Calculated properties

Task: estimate the BEEF-vdW result for a neutral Si vacancy in titanium iron aluminum silicide (Ti₃FeAl₃Si₂) [P31m] (27-site supercell).
Answer: near-Fermi-level density of states (DOS, window half-width ≈ 0.4 eV) 0.801 states/eV per atom

Q: What does r²SCAN+rVV10 give for a substitutional Bi impurity at the Cr site (site 2 of 2) in rubidium chromium chloride (RbCrCl₃) [C2/c] (1 out of 8) (remark: not the ground state)?
A: The net spin magnetisation per cell is 29 Bohr magnetons and the largest atomic spin magnetic moment is 3.582 Bohr magnetons.

Task: estimate the hybrid DFT (HSE06) result for a substitutional Cd impurity at the Li site in LiLaC₂N₄ [P2₁/m] (1 out of 4) (remark: doubtful: it includes the strain energy of another functional's geometry).
Answer: substitution energy 4.6 eV

Q: What does DFT (PBEsol) give for copper germanide (Cu₄Ge) [P4/nbm]?
A: The near-Fermi-level density of states (DOS, window half-width ≈ 0.4 eV) is 0.274 states/eV per atom.

Q: What does DFT (PBEsol) give for a substitutional Ta impurity at the Mg site in MgCN₂ [R-3m] (1 out of 16)?
A: The computed largest energy gap near the Fermi level is 2.744 eV and the computed E_LUMO − E_HOMO is 0.456 eV.

Task: estimate the MACE-MPA-0 (machine-learned potential) result for the (010) surface of CrRu2 [Pnma] (8.0 Å film) (remark: doubtful).
Answer: γ_surf 2.5 J/m2

Q: What does r²SCAN+D3(BJ) give for a neutral Tl vacancy in francium thallium tantalum oxide (Fr₂TlTaO₄) [Imm2] (32-site supercell)?
A: The net spin magnetisation per cell is 1 Bohr magnetons and the largest atomic spin magnetic moment is 0.170 Bohr magnetons.

Task: estimate the hybrid DFT (HSE06) result for a substitutional Sb impurity at the As site (site 3 of 3) in yttrium cobalt nickel arsenide (Y₂CoNi₃As₄) [C222] (1 out of 12).
Answer: near-Fermi-level density of states (DOS, window half-width ≈ 0.4 eV) 0.247 states/eV per atom, spin polarization around the Fermi energy 8.72 %, net spin magnetisation per cell 4.357 Bohr magnetons and largest atomic spin magnetic moment 1.793 Bohr magnetons

Task: estimate the DFT (r2SCAN) result for a neutral Sb vacancy in YPb2SbO6 [C2/m] (40-atom cell).
Answer: average outward relaxation of the first-neighbor shell around the defect 0.232 angstrom and maximum change in position of a host atom 0.744 angstrom

Task: estimate the r²SCAN+D3(BJ)-ATM result for the (10-11) surface of Hf2CN4 [P-3m1] (8.5 Å film).
Answer: γ_surf 1.1 J/m2

Task: estimate the DFT (PBEsol) result for W2Co3 [Fdd2].
Answer: computed band gap 0.0 eV

Task: estimate the DFT (PBEsol) result for MnNbO4 [I-4m2].
Answer: lattice parameter along the a axis 3.895 angstrom, c lattice constant 9.407 angstrom, density 4.929 g/cm3, average nearest-neighbour interatomic distance 1.982 angstrom and shortest interatomic distance 1.982 angstrom
As measured, MnNbO4 (rutile, P42/mnm) has a density of 5.02 g/cm³ (293 K, pycnometry).

Q: What does DFT (PBEsol) give for a (100)-oriented surface of intermetallic NpAl₄ [Imma] (t_film = 6.6 Å) (remark: not the ground state)?
A: The largest atomic spin magnetic moment is 3.735 Bohr magnetons.

Task: estimate the hybrid DFT (HSE06) result for Li₈N₂Te [I4₁md].
Answer: computed largest energy gap near the Fermi level 3.411 eV and computed E_LUMO − E_HOMO 3.411 eV

Q: What does LDA+U give for samarium ruthenium phosphide (SmRu₂P₂) [I4/mmm]?
A: The near-Fermi-level density of states (DOS, window half-width ≈ 0.4 eV) is 0.570 states/eV per atom, the spin polarization around the Fermi energy is 40.15 % and the largest atomic spin magnetic moment is 5.651 Bohr magnetons.

Task: estimate the r²SCAN+D3(BJ) result for a 2D form of molybdenum rhenium selenide (MoReSe₄) [Cm] (thickness of 2 layers).
Answer: average nearest-neighbour interatomic distance 2.504 angstrom, thickness between the outermost atoms 10.03 angstrom and average interlayer distance d 6.529 angstrom